1. AuCu3-type ThSn3, -1% biaxial strain in the (001) plane: rSCAN theoretical band gap 0.00 eV [experiment: unstrained ThSn3 (L1_2, Pm-3m): band gap 0 eV (a metal, no gap)]
2. anatase-type zirconium dioxide: GLLB-SC theoretical band gap 7.13 eV [experiment: ZrO2 (phase not stated): band gap 5.8 eV (indirect)]
3. PdNi3Ge4 in Pm, -2.25% uniaxial strain along [001], other dimensions held: PBEsol theoretical band gap 0.00 eV
4. Cu2CN2 in I4/mmm, -2.25% biaxial strain in the (100) plane, other dimensions held: GW (G0W0 from PBE) theoretical band gap 1.02 eV
5. Li7NbO6 in R3, -1% biaxial strain in the (0001) plane: HSE06@PBE theoretical band gap 5.85 eV
6. In2Ga3AlSb6 in P3m1: PBEsol theoretical band gap 0.00 eV
7. ZnHfSi2O7 in C2: PBEsol theoretical band gap 4.04 eV
8. MgPbGe2N4 in Cm, at 7.5 GPa: HSE06@PBE theoretical band gap 1.87 eV